First-principles data

Within GGA-PBEsol, NbZn in P4/mmm is found to have a volume per atom of 15.5 Å³/atom.
C54 TiSi2 in Fddd (at 6 GPa) was studied in r2SCAN meta-GGA, where its mean density of states in a window of roughly ±0.2 eV centred on EF equals 0.331 states/eV per atom and its temperature of fusion (T_fus) equals 1990 K. Measurements on TiSi2 (C54 orthorhombic, Fddd) at ambient pressure find a melting point of 1540 °C.
Within GGA-PBEsol, RuAl2 in I4/mmm is found to have a modulus of rigidity (Hill average) of 127.1 GPa, an isotropic Young's modulus in the Voigt–Reuss–Hill (VRH) scheme of 308.3 GPa, a stiffness matrix element C11 of 306.4 GPa, a stiffness matrix element C12 of 120.3 GPa, a stiffness matrix element C13 of 117.9 GPa and a stiffness matrix element C33 of 284.9 GPa.
A 2D form of As2Sb2S3Te3 was studied in HSEsol (remark: doubtful), where its ionization potential equals 5.09 eV.
14H-silicon carbide (ε_biax = +3% in the (0001) plane, all other strains zero) was studied in PBE0@PBE, where its theoretical minimum direct band gap equals 4.552 eV. Experimentally, unstrained SiC (3C, F-43m) has a smallest direct gap of 5.8 eV (X5v-X1c critical point transition, assigned with band calculation, reflectivity).
Within GGA-PBEsol, YBiAl2O6 in R32 is found to have an electron effective mass m* of 0.37 m0.
Within GGA-PBEsol, Hf2SnGeO8 in Cmmm (+0.5% (001) biaxial strain) is found to have a unit cell dimension a of 6.678 Å, a cell parameter along the b axis of 6.737 Å, a unit-cell parameter c of 6.225 Å, a mass density of 8.020 g/cm³, an average nearest-neighbor distance of 1.982 Å and a shortest Sn–neighbor distance in the first coordination shell of 2.044 Å.
Within r2SCAN meta-GGA, ZnCdIn4Se8 in C2 is found to have a unit cell dimension a of 8.246 Å, a cell parameter along the b axis of 11.69 Å, a unit-cell parameter c of 8.256 Å, a mass density of 5.297 g/cm³, an average nearest-neighbor distance of 2.563 Å and a conventional-cell β of 90.01 degrees.
Within GGA-PBEsol, Mg2InAl3O8 in Cm (-1.6% (100) biaxial strain) is found to have a unit cell dimension a of 16.97 Å, a cell parameter along the b axis of 3.125 Å, a unit-cell parameter c of 5.447 Å, a mass density of 4.307 g/cm³, an average nearest-neighbor distance of 1.901 Å and a shortest Al–neighbor distance in the first coordination shell of 1.798 Å.
Au5Ag2 in R-3m (-0.75% biaxial strain in the (0001) plane) was studied in EAM (force field), where its strain energy equals 1.286 meV/atom and its mean in-plane stress σ∥ (positive = tensile) equals -1.653 GPa.
Within PET-OMat-S (machine-learned potential), In3Al3N2As4 in P3m1 (at 0.5 GPa) is found to have a volume per atom of 21.5 Å³/atom.
HgSnSeTe in P-6m2 was studied in DFT-LDA, where its mean density of states in a window of roughly ±0.2 eV centred on EF equals 0.339 states/eV per atom.
K3TaNb2O9 in P4mm was studied in MACE-MPA-0 (machine-learned potential) (remark: without LO-TO splitting), where its highest Γ-point phonon frequency equals 832 cm^-1.
Within PBE+D3(BJ), Al4TeSeS2 in P3m1 (uniaxial [1-100] strain of +1.5%) is found to have an average lateral strain of -0.336 %.
Pb2HfZrO6 in I4mm was studied in GGA-PBEsol, where its hole eff. mass (directional harmonic avg.) equals 0.563 m0.
Within GGA-PBEsol, magnesite (MgCO3) in R-3c (+3.6% uniaxial strain along [11-20], other dimensions held) is found to have a theoretical minimum direct band gap of 5.525 eV.